DFT results

Crystal & Case & Method & Remark & Log10 of the rate of crossing the barrier in s⁻¹ (from the gas at 1 Torr, per free site, 25 °C) & Log10 of the rate of crossing the barrier in s⁻¹ (from the gas at 1 Torr, per free site, 250 °C) & Log10 of the rate of crossing the barrier in s⁻¹ (from the gas at 1 Torr, per free site, 600 °C) & Log10 of the rate constant of crossing the barrier in s⁻¹ (from the adsorbed state, 25 °C) & Log10 of the rate constant of crossing the barrier in s⁻¹ (from the adsorbed state, 250 °C) & Log10 of the rate constant of crossing the barrier in s⁻¹ (from the adsorbed state, 600 °C) \\
\hline
amorphous SiO2 with 4.1 OH per nm² & etch step (*O)3SiF + HBr(g) → (*O)2SiBrF + *OH (HBr breaking the Si-O back bond), at the Si that starts bonded to F at 1.58, O at 1.60, O at 1.61 and O at 1.63 Å, whose 1.63 Å bond breaks, 1.45 nm² cell & transition-state theory on r²SCAN+rVV10 & this method missed its lab check on barriers; one patch of a glass that a learned potential made; one site of one small amorphous model; the reference surface relaxed to a lower form; the surface is metastable, as it has a lower form & -16.3 & -8.3 & -3.9 & -11.3 & -1.5 & 3.7 \\